Computed values

TASK predicts that N on O's site near the interface of amorphous Al2O3 on amorphous In3GaZn2O8 (0.1 Å into the amorphous In3GaZn2O8 from interface 1, at a site bonded to 1 Al + 1 Ga + 1 In) (remark: one site in one model; a metastable level in HSE06; the glass itself may hold the carrier; includes a wider rearrangement of the stack; not converged with the cell's size; its depth differs with its charge; the same calculation in HSE06 missed its lab check) has a thermodynamic transition level ε(+2/+1) relative to the valence band maximum of amorphous In$_{3}$GaZn$_{2}$O$_{8}$ of 1.49 eV.
HSE06 hybrid DFT predicts that In_Hf defect near the interface between amorphous HfO$_{2}$ and the amorphous In$_{3}$GaZn$_{2}$O$_{8}$ beneath it (at a depth of 5.6 Å in amorphous HfO$_{2}$ from interface 2, 6-fold coordinated by O) (remark: one site in one model; involves a charge at which the stack's own anions bond to each other; this method missed its lab check) has a thermodynamic transition level ε(+1/-1) relative to the valence band maximum of amorphous In$_{3}$GaZn$_{2}$O$_{8}$ of 1.32 eV, an energy from the +1/-1 transition level up to the amorphous In$_{3}$GaZn$_{2}$O$_{8}$ CBM of 0.94 eV, a thermodynamic transition level ε(+1/-1) relative to the valence band maximum of amorphous HfO$_{2}$ of 1.23 eV and an energy from the +1/-1 transition level up to the amorphous HfO$_{2}$ CBM of 4.33 eV.